First-principles data

According to PBEsol on HSE06 geometries, Be on B's site next to Mg on B's site in BN (space group F-43m) (charge -1, spin 1/2, about Cs symmetry, nucleus: N with 4 B at 1.54 to 1.57 Å, 2.31 Å from the atom with the most spin, mean of 2 alike) has an isotropic ¹⁴N hfcc of 4.59 MHz, a ¹⁴N anisotropic hyperfine constant b (A∥ = a + 2b) of 3.30 MHz, an e²Qq/h (¹⁴N) of 0.35 MHz and a local spin population from Voronoi analysis of 0.052 electrons.
At the r²SCAN level, an O atom (bonded to 2 In and 1 Ga; 3.76 Å from the defect) at interstitial H (charge -1; as H on metal; nearest metals Ga at 1.7 Å, Ga at 1.9 Å, Ga at 2.8 Å, Ga at 2.9 Å and In at 3.3 Å) in amorphous 3:2:1 indium-gallium-zinc oxide (remark: not checked against measurements; a learned potential made the glass; usually not the lowest form at this charge; without the cell's charged background, about 0.2 eV higher per unit of positive charge; with the core hole its sign may differ) shows an O 1s XPS binding energy shift (initial-state approximation) referenced to the mean of all O sites in the defect-free film of -0.01 eV and a ΔE_B(O 1s, initial state) with respect to the same site in the defect-free cell of -0.03 eV.
At the HSE06 on r2SCAN geometries level, an In atom (bonded to 6 O at 2.09 to 2.31 Å) in a-InGaO (In:Ga = 3:1) (pristine, quenched model 6) (remark: such values missed their lab check, which had only other elements; a learned potential made the glass) shows a quadrupole coupling constant C_Q of ¹¹⁵In of 227 MHz.
According to RPBE ΔSCF on r2SCAN+rVV10 geometries, a surface Ti atom (bonded to 7 Si, and to N of the adsorbate; 0.1 Å below the adsorbate-free surface's top heavy atom) beside intact adsorbed NH on clean C54-TiSi2(001) (surface coverage 0.64 nm⁻²) (remark: its lab check passed, but had no case like this; the thin slab distorts; the surface is metastable, as it has a lower form) has a titanium 2p3/2 core-electron binding energy shift (ΔCEBE) from the same level in the substrate of 0.36 eV.
According to HSE06, Tc(Si) in β-silicon nitride (space group P63/m) (charge -2, spin 1/2, about C1 symmetry, nucleus: Si with 4 N at 1.65 to 1.77 Å, 3.06 Å from the atom with the most spin) (remark: the isotropic part lacks core polarization) has an isotropic HFCC of ²⁹Si of -40.2 MHz and a ²⁹Si anisotropic HFCC A_aniso (A∥ = A_iso + 2A_aniso) of -1.66 MHz.
At the r2SCAN ΔSCF on r2SCAN+rVV10 geometries level, a C atom (bonded to 2 H, O and C) of intact adsorbed EtOH on amorphous Ta2O5 surface with OH at an areal density of 4.7 nm⁻² (surface coverage 0.79 nm⁻²) (remark: its lab check passed, but had no case like this; one small patch, and a learned potential made the glass; the surface is metastable, as it has a lower form) shows a C 1s binding energy (referenced to the vacuum level of the adsorbate-free surface, calibrated to one measured line) of 291.37 eV.
At the LAK on r2SCAN geometries level, a Ga atom (bonded to 4 O; 3.57 Å from the defect) at an O vacancy holding one H (charge -1; as H on metal; the missing O was bonded to 2 In and 2 Ga; nearest metals In at 1.8 Å, Ga at 2.0 Å, In at 2.1 Å, Ga at 2.5 Å and Ga at 3.7 Å) in amorphous In-Ga oxide (In:Ga = 1:2) (remark: such values missed their lab check; a learned potential made the glass; metals trap two of the electrons, and in HSE06 such forms are almost never as stable as charge +1) shows a ⁷¹Ga NMR quadrupolar coupling parameter C_Q of -15.7 MHz.
According to HSE06, S on N's site next to Ti on Al's site in wurtzite AlN (space group P63mc) (charge +1, spin 1/2, about Cs symmetry, nucleus: S with 3 Al at 2.21 Å and 1 Ti at 2.36 Å, part of the defect, 2.36 Å from the atom with the most spin) has a C_Q(³³S) of 0.90 MHz, an electric field gradient asymmetry parameter of 0.69, a local spin population from Voronoi analysis of 0.022 electrons, a N_s↑ − N_s↓ in the atom's PAW sphere of -0.002 electrons, an integrated p spin density inside the atomic PAW sphere of -0.007 electrons and a d-orbital spin population in the atom's PAW sphere of 0.009 electrons.
According to r2SCAN molecular dynamics, the recoil ejection of Cl from the surface of Si0.5Ge0.5(100)-(2×1), with one H on each dimer atom, then modified (H replaced by Cl: 3.3 per nm²) (kick along the outward normal to the Cl atom, which has 1 Cl-Si bond to the surface and is outermost, 1.22 nm² cell at 0 K) (remark: not checked against measurements) has a minimum recoil kinetic energy needed to escape the surface of 4.98 eV and a ratio of the threshold recoil energy T_th to the fixed-atom removal energy E_rem of 1.20.
According to harmonic transition-state theory on RPBE//rev-vdW-DF2, the reaction MoO2Cl2* → MoOCl2* + O* on Si-terminated Mo3Si(110) precovered with 14.8 H per nm² (1.35 nm² cell) (remark: the layer rearranges into a higher form than its reference, and a lower one may exist; an adsorbed state may be short-lived; a lower path, on which other bonds change too, may exist; may be too fast, as any rise to the separated fragments isn't counted) has a log10(k_f/s⁻¹) at 200 °C of 4.1, a log10(k_f/s⁻¹) at 300 °C of 5.7 and a log10(k_f/s⁻¹) at 400 °C of 6.8.
At the harmonic transition-state theory on r2SCAN+rVV10//rev-vdW-DF2 level, the reaction AlH(Me-amd)* → AlH* + Me-amd* on Al/Ru-terminated RuAl(110) (Me-amd: N,N'-dimethylacetamidinate) (remark: the same calculation in rev-vdW-DF2 missed its lab check on barriers; only an estimate, as no saddle converged; the slab's lower magnetic state isn't used) shows a log10(k_f/s⁻¹) at 200 °C of -0.2, a log10(k_f/s⁻¹) at 300 °C of 1.7, a log10(k_f/s⁻¹) at 400 °C of 3.0 and a log10 k_b (s⁻¹ per site, unit coverages) at 300 °C of 9.6.
At the HSE06 on r2SCAN geometries level, an O atom (bonded to 1 In and 3 Zn; 2.67 Å from the defect) at an O vacancy holding one H (charge -1; as H on metal; the missing O was bonded to 1 In and 3 Zn; nearest metals Zn at 1.9 Å, Zn at 2.0 Å, Zn at 2.1 Å, In at 2.2 Å and Zn at 3.1 Å) in amorphous In-Zn oxide (In:Zn = 1:3) (remark: such values missed their lab check; a learned potential made the glass; it may ionize in a larger cell; metals trap two of the electrons, and in HSE06 such forms are almost never as stable as charge +1) shows a ¹⁷O NMR quadrupolar coupling parameter C_Q of 3.21 MHz.
According to PBEsol on HSE06 geometries, Zn(Sn) in rutile stannic oxide (charge -1, spin 1/2, about Cs symmetry, nucleus: Sn with 6 O at 2.06 to 2.07 Å, 3.72 Å from the atom with the most spin) has a local spin population from Voronoi analysis of -0.001 electrons.
At the r²SCAN level, anatase TiO2 (I41/amd) with Ta/(Ta+Ti) = 1.56% (4.6×10²⁰ cm⁻³) (neutral dopants arranged periodically, fixed undoped r2SCAN cell, without spin-orbit interaction) (remark: not checked against measurements) shows a ratio of doped to pristine band group velocity at the Fermi level, with supercell folding corrected for of 1, a Bloch spectral weight of the unfolded band at the Fermi level E_F of 99 %, a projection of the band onto Ta atoms at the Fermi surface of 0.5 % and a projected weight of the undoped band on the atom to be replaced, at the Fermi surface of 1.5 %.
According to transition-state theory on HSE06-D3(BJ)//r2SCAN+rVV10 with a ωB97M-V cluster correction, the reaction O-BEt2* + NH3 → O-BEt(NH2)* + C2H6 (co-reactant's ligand exchange; following O-H* + BEt3 → O-BEt2* + C2H6; the grafted B is bonded to one O of the surface) on hydroxylated α-cristobalite SiO2(101) (single silanols, 4.9 OH/nm²) (1.63 nm² supercell) (remark: r2SCAN+rVV10 missed its lab check on barriers) has a log10(k/s⁻¹) from the adsorbed state at 300 °C of -1.6 and a log10(k/s⁻¹) from the adsorbed state at 400 °C of 0.4.
According to PBEsol on HSE06 geometries, the (Mn(Ga)–V(N)) defect complex in wurtzite gallium(III) nitride (space group P63mc) (charge 0, spin 5/2, about Cs symmetry, nucleus: Ga with 4 N at 1.91 to 1.95 Å, 3.16 Å from the atom with the most spin) (remark: the isotropic part lacks core polarization) has an A_iso(⁶⁹Ga) of 13.0 MHz and a b(⁶⁹Ga) (axial hf term, A∥ = a + 2b) of 0.78 MHz.